Simulation summary

When the aqueous equilibrium [NbO(O2)2(H2O)2]⁻ + H2O2 ⇌ [Nb(O2)3(H2O)]⁻ + 2 H2O (ligand, in any protonation state: peroxide) is calculated with r²SCAN-D4/SMD//B3LYP-D4 with 12 explicit outer waters (remark: not checked against measurements, and ωB97M-V/SMD's mean absolute error on binding constants is 1.8 log units), the log_10 K (25 °C) is 3.5.

When a single Cu adatom on Mo(110) with Pb in a quarter of its top layer is calculated with r²SCAN+rVV10 (remark: the added element's arrangement is assumed), the shortest distance to an Mo atom at the transition state of the lowest-barrier hop is 2.37 Å, the height above the topmost atom of the clean surface at the saddle point of the lowest-barrier hop is 1.51 Å, the Bader charge at the saddle point of the lowest-barrier hop is -0.11 e and the adatom spin moment magnitude (Hirshfeld) at the lowest-barrier hopping saddle point is 0.00 μ_B.

When an AbbA BccB-stacked parallel GaSe bilayer (stacking written from the bottom layer up, anion sites capitalized, field D/ε0 applied normal to the layers, positive toward the top, no relaxation in the field, top vacuum referenced to bottom vacuum after subtracting the applied potential ramp) is calculated with rev-vdW-DF2 (remark: not checked against measurements), the electrostatic potential difference at -2 V/nm (above minus below, excluding the applied field's own drop) is -2772.9 mV, the electrostatic potential difference at -1 V/nm (above minus below, excluding the applied field's own drop) is -1398.5 mV, the electrostatic potential difference at -0.4 V/nm (above minus below, excluding the applied field's own drop) is -574.4 mV, the electrostatic potential difference at 0 V/nm (above minus below, excluding the applied field's own drop) is -24.8 mV, the electrostatic potential difference at 0.4 V/nm (above minus below, excluding the applied field's own drop) is 524.8 mV and the electrostatic potential difference at 1 V/nm (above minus below, excluding the applied field's own drop) is 1348.9 mV.

When titanium-doped HfO₂ in the polar Pca2_1 phase, Ti on 6.25% of cation sites (film orientation (111), biaxial strain 0%, one Hf₃₀Ti₂O₆₄ SQS, switching path: uniform, polar ↔ spacer layer swap) is calculated with GGA-PBEsol (remark: the same calculation in r2SCAN+rVV10 missed its lab check; real films switch at far lower fields), the intrinsic switching field from the maximum slope of the energy path, forward is 11.6 MV/cm and the intrinsic coercive field for backward switching, from the steepest slope of the energy path is 11.6 MV/cm.

When one impact of a neutral 35 eV Ar atom on bare (110) face of W (incident at 90° to the surface plane, undeflected path 0.87 and 0.84 Å from W atoms at the top and 2.1 Å below it, respectively, target temperature 0 K, depth increasing inward from the highest host atom) is calculated with r²SCAN molecular dynamics (remark: one trajectory, not a mean), the potential energy change at 128.1 fs is 10.08 eV and the potential energy change at 338.1 fs is 5.57 eV.

We ran GGA-PBEsol on wurtzite AlN with Zn on 8.33% of the cation sites and Ti on 8.33% of the cation sites ((0001) film at +1% biaxial strain, one quasi-random Al40Zn4Ti4N48 cell) (remark: the same calculation in r2SCAN+rVV10 missed its lab check) and found that its square of the thickness-mode electromechanical coupling factor k_t is 12.3 %.

We ran r²SCAN-D4//ωB97X-D3(BJ) on the reaction SnF₂(NH₂)₂(g) + e⁻ → SnF₂(NH₂)⁻(g) + NH₂(g) (remark: not checked against measurements) and found that its thermodynamic threshold (T = 0 K) is -0.26 eV.

When gaseous CHF=CH⁺ (singlet, rearranged, cation of: 2-fluorovinyl radical) is calculated with ωB97X-D3(BJ), the F partial atomic charge (Hirshfeld) is 0.19 e.

When TiO₂ in the rutile structure ((110) film strained 50% of the way to the lattice of SnO2, space group Ima2, the ideal rutile cell's axes a ≤ b, single domain at 0 K and fixed strain) is calculated with r²SCAN+rVV10 with PBEsol's Born charges and ε∞ (remark: this method missed its lab check; the cell is polar, so this may be a frozen ferroelectric's response; undoped rutile TiO2 comes out much too soft), the relative permittivity normal to the film between −1 and +1 MV/cm is 117, the change in out-of-plane polarization from 0 to 1 MV/cm is 10.28 μC cm⁻² and the energy density ∫E dP on charging to 1 MV/cm along the surface normal is 5.54 J/cm³.

We ran HSE on an As_O center in monoclinic HfO₂ (3-coordinate O site, mean O–Hf bond length 2.08 Å, spin-only moments 0 μB (charge +7) and 1 μB (charge +6)) (remark: it has rearranged away from the named sites; one charge is never the lowest (negative U); an unsure charge correction; the carrier changes its orbital on the way; such barriers missed their lab check, and real ones can be far lower) and found that its E_b (Marcus), electron capture, q = +7 is 0.19 eV.

When a Ga atom (bonded to 4 O at 1.80 to 1.93 Å) in amorphous In-Ga oxide (In:Ga = 1:1) (defect-free, quenched sample 2) is calculated with HSE06 on r²SCAN geometries (remark: such values missed their lab check; a learned potential made the glass; the sign means little, as η is near 1), the ⁷¹Ga quadrupolar coupling constant C_Q is -22.9 MHz.

We ran DFT-LDA on an α-In₂Se₃/α-In₂Se₃ bilayer (top layer fourfold side up, bottom layer fourfold side down, stacking AbBcA BaCcB) (under a normal load of 2 GPa, stacking sequence read from the bottom, uppercase = anion) (remark: not checked against measurements; a layer's own planes slip at some shifts, so it may keep its form only by symmetry) and found that its VBM relative to the vacuum level above is -4.920 eV and its E_CBM w.r.t. the vacuum above the top surface is -4.609 eV.